First-principles data

compound & symmetry & system & method & remark & result \\
\hline
Ta(110) with 0.8 Cl/nm² on the terrace & - & etch step *TaCl3 + *Cl → TaCl4(g) (the Ta is an adatom, and takes Cl from the terrace), 1.23 nm² cell & r2SCAN+rVV10 & not checked against measurements; its electronic state is in doubt; the open-shell product is less sure & desorption energy of the gaseous product 5.10 eV \\
reduced-density amorphous InGaZnO₄ (ρ = 4.75 g cm⁻³) & - & O atom (bonded to 2 In, 1 Ga and 1 Zn; to 1 In, 1 Ga and 1 Zn without the defect; 3.83 Å from the defect) at interstitial H (charge +1; as a hydroxyl; nearest metals Ga at 2.5 Å, Ga at 2.7 Å, In at 2.8 Å, Ga at 3.3 Å and Ga at 3.9 Å) & r²SCAN & not checked against measurements; a learned potential made the glass; includes a lasting rearrangement of the glass; without the cell's charged background, about 0.2 eV higher per unit of positive charge; with the core hole its sign may differ & initial-state O 1s binding-energy shift (relative to its element's mean in the defect-free film) 0.69 eV; initial-state O 1s binding-energy shift (relative to the same atom without the defect) 0.27 eV \\
propane adsorbed on hydroxylated α-Al2O3(0001), with 15.3 bridging OH per nm² & - & coverage 0.73 per nm², intact & r2SCAN+rVV10 & - & deformation energy of the surface 0.00 eV; deformation energy of the adsorbate 0.00 eV; interaction energy of the deformed adsorbate and surface -0.34 eV; nonlocal dispersion term of the adsorption energy -0.21 eV \\
wurtzite-structure AlN with 33.3% of its cation sites occupied by Gd & - & (0001) film at +2% biaxial strain, one quasi-random Al32Gd16N48 cell, single domain & PBEsol & not checked against measurements & piezoelectric constant e33 2.31 C/m²; piezoelectric constant e31 -0.68 C/m²; piezoelectric constant e15 -0.30 C/m²; piezoelectric constant e31,f of a clamped film -1.94 C/m² \\
adsorbed CH₂NH on Al-terminated Al₃Ti(110) & - & - & rev-vdW-DF2 & this method missed its lab check & adsorption energy (negative if bound) -1.59 eV; formation energy (against CH4(g), NH3(g) and H2(g)) 0.82 eV \\
beta-gallia & C2/m & Nb_{Ga} center, octahedral Ga site, charge +2, no free-carrier scattering, 1e20 defects/cm³ & r2SCAN + T-matrix and Boltzmann transport & this method missed its lab check on dopants that give free carriers; the defect's scattering is probably a little low; the longest shear waves are probably too slow & mean phonon-defect scattering rate (1 THz) 0.65 ns⁻¹ \\
elementary step CH₂C(CH)O* + * → CH₂CO* + CH* on Ni(111) & - & - & r2SCAN+rVV10//rev-vdW-DF2 & not checked against measurements & reaction energy (each species adsorbed separately) 0.01 eV \\
α-cristobalite SiO2(101) with 4.9 single silanols per nm² & - & etch step (*O)3Si(OH) + H2O(g) + H2O(g) → (*O)2Si(OH)2 + *OH + H2O(g) (H2O breaking the Si-O back bond, with a second H2O as the proton's relay), 1.63 nm² cell & r2SCAN+rVV10 & not checked against measurements; a better way to the gas may need less & desorption energy of the gaseous product 0.40 eV \\
beta-Si3N4 & P63/m & interstitial C, charge +3, spin 1/2, about Cs symmetry, nucleus: N with 1 C at 1.43 Å and 3 Si at 1.86 to 1.89 Å, 1.43 Å from the atom with the most spin, mean of 2 alike & PBEsol on HSE06 geometries & - & isotropic ¹⁴N hyperfine coupling a 6.55 MHz; axial ¹⁴N hyperfine coupling b (A∥ = a + 2b) 3.08 MHz; quadrupole coupling eQVzz/h of ¹⁴N 2.16 MHz; net spin on the atom (in its Voronoi cell) 0.057 electrons \\
two-atom system of uncharged N and Ga in free space & - & lowest electronic state found, spin-unrestricted & scalar-relativistic r2SCAN & - & net number of unpaired spins (0.125 Å apart) 0.00; net number of unpaired spins (0.15 Å apart) 0.00; net number of unpaired spins (0.2 Å apart) 0.00; net number of unpaired spins (0.25 Å apart) 0.00; net number of unpaired spins (0.3 Å apart) 0.00; net number of unpaired spins (0.35 Å apart) 0.00 \\
MnP-type NiSi & Pnma & Ge on Si's site & PBEsol & not checked against measurements & relaxation volume 2.6 Å³; slope of the formation energy with tensile biaxial strain in the (001) plane -31 meV/%; slope of the formation energy with tensile strain under uniaxial stress along [100] -11 meV/% \\
gas-phase reaction Hf(CH3O)3Cp + SiF(OH)(OSiH3)2 → Hf(OSiF(OSiH3)2)(CH3O)2Cp + CH3OH & - & second reactant: a molecular model of a silanol beside a fluoride; surface modeled: silica & ωB97X-D3(BJ) & - & activation entropy at 298 K and 1 bar (from separated reactants, singlet path) -269.7 J/(mol K); zero-point contribution to the activation enthalpy (from separated reactants, singlet path) 3.2 kJ/mol \\